We ran r2SCAN meta-GGA on tetragonal Ca2 Ge4 Mn1 Pd3 (space group P-4m2, no. 115) and found that its DOS at EF is 0.43 per eV per atom.

When tetragonal B1 Mn1 Y1 (space group P4/nmm, no. 129) is calculated with r2SCAN+rVV10, the DOS at EF is 0.54 per eV per atom.

When tetragonal Ge2 Pd1 Ru1 Y1 (space group I-4m2, no. 119) is calculated with r2SCAN meta-GGA, the DOS at EF is 0.48 per eV per atom.

We ran r2SCAN meta-GGA on rhombohedral Ag1 Ca4 Cd3 (space group R-3m, no. 166) and found that its DOS at EF is 0.49 per eV per atom.

We ran r2SCAN+rVV10 on Sr2Pt4InBi3 (space group P-4m2) and found that its DOS at EF is 0.50 per eV per atom.

When orthorhombic Al1 Mg5 Rh6 (space group Immm, no. 71) is calculated with r2SCAN meta-GGA, the DOS at EF is 0.41 per eV per atom.

We ran r2SCAN meta-GGA on tetragonal Ag1 Ga2 Hf1 (space group P4/mmm, no. 123) and found that its DOS at EF is 0.30 per eV per atom.

When trigonal Ga1 Ge2 Sr1 (space group P-3m1, no. 164) is calculated with r2SCAN meta-GGA, the DOS at EF is 0.13 per eV per atom.

When tetragonal Al3 Au4 La2 Sc1 (space group P-4m2, no. 115) is calculated with r2SCAN meta-GGA, the DOS at EF is 0.60 per eV per atom.

We ran r2SCAN meta-GGA on Nb12InSn3 (space group Pmmm) and found that its DOS at EF is 1.43 per eV per atom.

We ran r2SCAN meta-GGA on cubic Ag1 Mg4 Pd1 (space group F-43m, no. 216) and found that its DOS at EF is 0.42 per eV per atom.

We ran r2SCAN meta-GGA on rhombohedral Sb1 Sc2 Se1 (space group R-3m, no. 166) and found that its DOS at EF is 0.49 per eV per atom.